Computed values

| Compound | Space group | System | Functional | Result | experiment |
|---|---|---|---|---|---|
| half-Heusler YPdSb | F-43m | - | PBEsol on HSE06 bands + SOC | mean mobility of electrons over crystal directions at 300 K 116.7 cm²/(V s); orientation-averaged mobility of holes at 300 K 1274 cm²/(V s) | - |
| Sc2SSe2 | Immm | -1.5% equibiaxial strain in (001) | PBEsol on HSE06 bands + SOC | mean mobility of electrons over crystal directions at 300 K 99.45 cm²/(V s); average electron mobility in the strained plane at 300 K 99.72 cm²/(V s); electron mobility perpendicular to the strained plane at 300 K 98.92 cm²/(V s); orientation-averaged mobility of holes at 300 K 167.8 cm²/(V s); ⟨μ_h⟩ in the strained plane (300 K) 202.6 cm²/(V s); hole mobility μ_⊥ at 300 K (perpendicular to the strain plane) 98.35 cm²/(V s) | - |
| GaCdAsS | R3m | -2% equibiaxial strain in (0001) | PBEsol on HSE06 bands + SOC | mean mobility of electrons over crystal directions at 300 K 2074 cm²/(V s); average electron mobility in the strained plane at 300 K 2110 cm²/(V s); electron mobility perpendicular to the strained plane at 300 K 2002 cm²/(V s); orientation-averaged mobility of holes at 300 K 313.6 cm²/(V s); ⟨μ_h⟩ in the strained plane (300 K) 439.4 cm²/(V s); hole mobility μ_⊥ at 300 K (perpendicular to the strain plane) 62.10 cm²/(V s) | - |
| B4N3P | Cm | -0.5% equibiaxial strain in (001) | PBEsol on HSE06 bands + SOC | mean mobility of electrons over crystal directions at 300 K 506.3 cm²/(V s); average electron mobility in the strained plane at 300 K 519.6 cm²/(V s); electron mobility perpendicular to the strained plane at 300 K 479.8 cm²/(V s); orientation-averaged mobility of holes at 300 K 401.7 cm²/(V s); ⟨μ_h⟩ in the strained plane (300 K) 479.5 cm²/(V s) | - |
| Al2GaN3 | P-3m1 | pressurized to 8 GPa | PBEsol on HSE06 bands + SOC | mean mobility of electrons over crystal directions at 300 K 559.4 cm²/(V s); basal-plane component of the electron mobility tensor at 300 K 541.6 cm²/(V s); electron mobility parallel to c at 300 K 594.9 cm²/(V s); orientation-averaged mobility of holes at 300 K 34.82 cm²/(V s); hole drift mobility μ_p (⊥ c, T = 300 K) 36.54 cm²/(V s); out-of-plane (c-axis) hole mobility at 300 K 31.39 cm²/(V s) | - |
| BiRbSe2 | R-3m | - | PBEsol on HSE06 bands + SOC | mean mobility of electrons over crystal directions at 300 K 98.21 cm²/(V s); basal-plane component of the electron mobility tensor at 300 K 131.1 cm²/(V s); electron mobility parallel to c at 300 K 32.40 cm²/(V s) | - |
| GaN | - | -2% equibiaxial strain in (10-10) | PBEsol on HSE06 bands + SOC | mean mobility of electrons over crystal directions at 300 K 1540 cm²/(V s); average electron mobility in the strained plane at 300 K 1454 cm²/(V s); electron mobility perpendicular to the strained plane at 300 K 1713 cm²/(V s); orientation-averaged mobility of holes at 300 K 97.57 cm²/(V s); ⟨μ_h⟩ in the strained plane (300 K) 120.2 cm²/(V s); hole mobility μ_⊥ at 300 K (perpendicular to the strain plane) 52.37 cm²/(V s) | unstrained GaN (wurtzite, P63mc): electron mobility = 1250 cm²/(V s), hole mobility = 30 cm²/(V s) (300 K) |
| Al2GaP2Sb | I-4m2 | pressurized to 2 GPa | PBEsol on HSE06 bands + SOC | mean mobility of electrons over crystal directions at 300 K 437.4 cm²/(V s); basal-plane component of the electron mobility tensor at 300 K 594.5 cm²/(V s); electron mobility parallel to c at 300 K 123.4 cm²/(V s); orientation-averaged mobility of holes at 300 K 663.9 cm²/(V s); hole drift mobility μ_p (⊥ c, T = 300 K) 801.5 cm²/(V s); out-of-plane (c-axis) hole mobility at 300 K 388.8 cm²/(V s) | - |
| zinc-blende ZnS | - | - | PBEsol on HSE06 bands + SOC | mean mobility of electrons over crystal directions at 300 K 438.2 cm²/(V s); average electron mobility in the strained plane at 300 K 438.2 cm²/(V s); electron mobility perpendicular to the strained plane at 300 K 438.2 cm²/(V s); orientation-averaged mobility of holes at 300 K 44.20 cm²/(V s); ⟨μ_h⟩ in the strained plane (300 K) 44.20 cm²/(V s); hole mobility μ_⊥ at 300 K (perpendicular to the strain plane) 44.20 cm²/(V s) | electron mobility = 0.014 m²/(V s) (zincblende, 293 K), hole mobility = 10 cm²/(V s) (β, zincblende) |
| ordered AlP0.5Sb0.5 | P-4m2 | -1% equibiaxial strain in (110) | PBEsol on HSE06 bands + SOC | mean mobility of electrons over crystal directions at 300 K 843.0 cm²/(V s); average electron mobility in the strained plane at 300 K 847.5 cm²/(V s); electron mobility perpendicular to the strained plane at 300 K 834.0 cm²/(V s); orientation-averaged mobility of holes at 300 K 729.9 cm²/(V s); hole mobility μ_⊥ at 300 K (perpendicular to the strain plane) 788.9 cm²/(V s) | - |
| Mg3BN3 | P4/mmm | -2% equibiaxial strain in (001) | PBEsol on HSE06 bands + SOC | mean mobility of electrons over crystal directions at 300 K 200.6 cm²/(V s); average electron mobility in the strained plane at 300 K 243.5 cm²/(V s); electron mobility perpendicular to the strained plane at 300 K 114.6 cm²/(V s) | - |
| ordered RbMgP0.5As0.5 | P4mm | - | PBEsol on HSE06 bands + SOC | mean mobility of electrons over crystal directions at 300 K 303.3 cm²/(V s); basal-plane component of the electron mobility tensor at 300 K 324.4 cm²/(V s); electron mobility parallel to c at 300 K 261.1 cm²/(V s) | - |
| GaZn2LiO4 | I-42m | - | PBEsol on HSE06 bands + SOC | mean mobility of electrons over crystal directions at 300 K 186.5 cm²/(V s); basal-plane component of the electron mobility tensor at 300 K 183.6 cm²/(V s); electron mobility parallel to c at 300 K 192.4 cm²/(V s) | - |
| Al3BP4 | P-4m2 | - | PBEsol on HSE06 bands + SOC | mean mobility of electrons over crystal directions at 300 K 337.5 cm²/(V s); basal-plane component of the electron mobility tensor at 300 K 474.2 cm²/(V s); electron mobility parallel to c at 300 K 64.18 cm²/(V s); orientation-averaged mobility of holes at 300 K 222.8 cm²/(V s); hole drift mobility μ_p (⊥ c, T = 300 K) 234.3 cm²/(V s); out-of-plane (c-axis) hole mobility at 300 K 199.7 cm²/(V s) | - |
| ordered In0.5Al0.5BN2 | Pm | uniaxial strain ε = -1.5% along [001] | PBEsol on HSE06 bands + SOC | mean mobility of electrons over crystal directions at 300 K 135.7 cm²/(V s); longitudinal electron mobility (parallel to stress, 300 K) 171.2 cm²/(V s); electron mobility μ_e at 300 K averaged over directions normal to the stress axis 117.9 cm²/(V s) | - |
| B3N2P | I-4m2 | pressurized to 3 GPa | PBEsol on HSE06 bands + SOC | mean mobility of electrons over crystal directions at 300 K 518.0 cm²/(V s); basal-plane component of the electron mobility tensor at 300 K 477.7 cm²/(V s); electron mobility parallel to c at 300 K 598.8 cm²/(V s); orientation-averaged mobility of holes at 300 K 172.1 cm²/(V s); hole drift mobility μ_p (⊥ c, T = 300 K) 214.2 cm²/(V s); out-of-plane (c-axis) hole mobility at 300 K 87.82 cm²/(V s) | - |